DFT results

According to DFT (r2SCAN), the (10-11) surface plane of rhombohedral Ca4S3 (space group R-3m) (6.8 Å thick) has a surface energy of 1.05 J/m².